With PBE0-D3(BJ)/SMD//B3LYP-D4, we obtain for the HF-mediated aqueous cleavage, with H₃O⁺, of the Si-Si bond of SiH₂-Si on a cage edge, in a ten-atom silicon cluster model capped with H mimicking a (100) face (microsolvated by 3 additional H2O, c(preassociated etchant) = 1 mol/L, direct path without an adduct) (remark: this method missed its lab check) a ΔGRC relative to isolated reactants (T = 25 °C) of 25.5 kJ mol⁻¹, a ΔG(separated reactants → TS, 25 °C) for concerted Si–F formation, Si–Si cleavage and 4 H transfers of 135.4 kJ mol⁻¹ and a relative free energy of the product complex (PC) at 25 °C, with the sum of the isolated reactants set to zero of -9.3 kJ mol⁻¹.
With optB86b-vdW, we obtain for a bilayer of GaSe-type GaInS2 (S-In-Ga-S from the bottom) on PtSe2 sliding from AbC AccA to AbC BaaB stacking (bottom-up stacking notation, uppercase anions, strained into a commensurate 1×1 cell) (remark: not checked against measurements) a lattice parameter a of 3.717 Å, a change in the electrostatic potential jump, upper minus lower vacuum of -76.1 mV and a magnitude of ΔP_2D/2 on switching (out-of-plane dipole per unit area) of 0.337 pC/m.
With optB86b-vdW on r2SCAN geometries, we obtain for silver diffusion via vacancies in TaN [P6̄2m, No. 189] (substitutional on the Ta site, paired with a Ta vacancy, chemical potentials limited by the elemental phases or spontaneous vacancy formation, competing compounds neglected) (remark: the same calculation in r2SCAN missed its lab check; may not be converged with the cell's size; diffusion in real samples may be far faster) an activation energy for diffusion including vacancy formation in the tantalum-rich limit of 6.87 eV and an activation energy for diffusion including vacancy formation in the nitrogen-rich limit of 4.19 eV.
Calculations on surface decomposition of CH₃C(CH₃)NH* to CH₃C(CH₃)N* + H* on the Al termination of NiAl(100) with RPBE//rev-vdW-DF2 yield an activation barrier relative to the adsorbed reactant of 1.30 eV and a transition-state energy relative to the gas-phase reactant of -0.14 eV.
With PBEsol on r2SCAN geometries, we obtain for interstitial Ir in amorphous GeSe (+1 charge state, Fermi level at the middle of the gap, averaged over supercells using the most stable site in each) (remark: not checked against measurements; a learned potential made the glass) a solution energy with bulk iridium as the reference state of -0.73 eV and an E_sol vs. isolated Ir atom of -9.11 eV.
With r2SCAN+rVV10 with HSE06 band edges, we obtain for Cu on Pb's site in galena (PbS) [Fm-3m] (in the growth that favours it most, with chemical potentials relative to the elements of -0.21 eV for Cu and -0.97 eV for Pb) (remark: not checked against measurements) an E_f(q = -1, EF = E_VBM) of 0.88 eV and a formation energy with the Fermi level at midgap of 0.48 eV.
With harmonic transition-state theory on RPBE//rev-vdW-DF2, we obtain for the reaction Sc(Me-amd)3* → Sc(CH3NC(CH3)NCH2)(Me-amd)2* + H* on Al/Sc-terminated Al3Sc(111) precovered with 2.5 CH3CH(CH2)CH3 per nm² (2.03 nm² cell, Me-amd: N,N'-dimethylacetamidinate) (remark: may be too fast, as any rise to the separated fragments isn't counted) a log10 of the reactive sticking coefficient at 300 °C, neglecting site blocking by the layer of -41.8.
With rev-vdW-DF2, we obtain for the reaction Ti(CH3CH(CH2)CH3)CpCl2* → TiCpCl2* + CH3CH(CH2)CH3* on Al-terminated γ-TiAl(110) (remark: this method missed its lab check; a lower path, on which other bonds change too, may exist) an activation barrier relative to the adsorbed reactant of 0.83 eV.
Calculations on an O atom (neighbours Ga at 1.91 Å (which has 4 O), Zn at 1.96 Å (4 O), Zn at 2.04 Å (4 O), Zn at 2.07 Å (4 O); 2.21 Å from the defect) at an O vacancy (charge +2; the missing O was bonded to 2 Ga and 2 Zn; nearest metals Ga at 2.1 Å, Zn at 2.2 Å, Zn at 2.4 Å, Ga at 2.4 Å and Zn at 3.2 Å) in amorphous indium gallium zinc oxide with an atomic ratio of In:Ga:Zn = 2:1:3 with r2SCAN with a full core hole (remark: such values missed their lab check; a learned potential made the glass) yield an O K-edge absorption onset shift relative to the same atom without the defect of 0.17 eV and a centre-of-gravity shift of the O K-edge absorption spectrum with respect to the same atom in the defect-free cell of 0.21 eV.
With rev-vdW-DF2, we obtain for AlH(CH3) adsorbed on Al-terminated Al3Ti(110) precovered with 10.0 Cl per nm² (1.4 nm² cell) (remark: the surface itself rearranges; the layer rearranges into a lower form than its reference; an adsorbed state may be short-lived; may include a further rebuilding of the surface) a total net Bader charge summed over the adsorbate atoms of 0.85 e, a work function shift upon adsorption of 0.12 eV and a maximum harmonic vibrational wavenumber of the adsorbate of 3007 1/cm.
Calculations on osmium on the germanium site (OsGe) in rutile GeO₂ (minimum-energy configuration at every charge state) with DFT-HSE06 (remark: the spin is unsure; not checked against measurements) yield a (+2/+1) CTL above the VBM of 0.80 eV, a pressure coefficient of the (+2/+1) transition level relative to the valence band maximum of 2 meV/GPa and a pressure derivative of the (+2/+1) level depth below the conduction-band minimum of 50 meV/GPa.
With DFT-PBEsol, we obtain for the band of the antisymmetric C-H stretch of CH3 bonded to N (the 3rd highest in wavenumber of 3 such; 3 modes per cell) at the reacting site after the step Hf(NMe2)4 → Hf(NMe2)3* + NMe2* on clean Ir(111) (A_cell = 1.0 nm²) (remark: the product may have lower forms) an average bond length for the stretching mode of 1.113 Å.
Calculations on the reaction Ti(CH₃)Cl₃* + H* → Ti(CH₃)Cl₂* + HCl* on Si-terminated C54-TiSi₂(111) precovered with 17.6 H per nm² (lateral cell area: 1.36 nm²) with harmonic transition-state theory on RPBE//rev-vdW-DF2 (remark: the surface itself rearranges; the layer rearranges into a higher form than its reference, and a lower one may exist; it may split as it lands; the layer has a lower arrangement that the search missed; the barrier may be far too high, as the path may not begin at the reactant's lowest pose; the search may have missed a lower arrangement of the layer; may include a further rebuilding of the surface; may be too fast, as any rise to the separated fragments isn't counted) yield a log10 of the site-normalized forward rate constant in s⁻¹ at unit coverages, 200 °C of -12.4, a log10 of the site-normalized forward rate constant in s⁻¹ at unit coverages, 300 °C of -7.7 and a log10 of the site-normalized forward rate constant in s⁻¹ at unit coverages, 400 °C of -4.4.
Calculations on a Cl atom (bonded to Si; accepting 2 H bonds from O; one of 2 alike) of intact adsorbed SiH2Cl2 on OH/H₂O-terminated AlN(0001) (3:1, one adsorbate on each top Al atom) (1.00 nm⁻² coverage) with HSE06 ΔSCF on r2SCAN+rVV10 geometries (remark: its lab check passed, but had no case like this; the slab has an unscreened polarization field; the surface is metastable, as it has a lower form; the slab's own field lowers the top's lines by roughly 0.55 eV against the substrate's; at best metastable, as a reacted form is lower; a bond of the surface opens) yield a Cl 2p3/2 binding energy (referenced to the vacuum level of the adsorbate-free surface, calibrated to one measured line) of 203.12 eV.
Calculations on a Ga atom (in C2H6Ga; bonded to 2 C, and to 2 O of the surface) of the adsorbed product of the step GaMe3 → GaMe2* + Me* on adsorbate-free wurtzite-type ZnO(101̄0) (0.75 nm⁻² coverage) with r2SCAN+rVV10 (remark: the product may have lower forms) yield an internuclear distance of the gallium-carbon bond of 1.97 Å, a smallest r(Ga–O) to a substrate atom of 1.98 Å, a longest Ga–O bond length to the surface of 2.03 Å and a height above the topmost non-hydrogen atom of the adsorbate-free surface of 1.5 Å.
Calculations on the gas-phase silylation Ti(CH3)2Cp2 + SiH4 → Ti(SiH3)(CH3)2Cp + CpH with ωB97X-D3(BJ) yield a r(Ti–C) of the reacting bond in the first reactant of 2.36 Å, a Ti-C Mayer BO (reacting bond, reactant 1) of 1.91, a Hirshfeld stockholder charge of the first reactant's titanium atom of 0.34 e, a bond distance d(H–Si) (reactant 2, reacting bond) of 1.48 Å and a Mayer's bond order for the reacting hydrogen-silicon bond in the second-listed reactant of 0.96.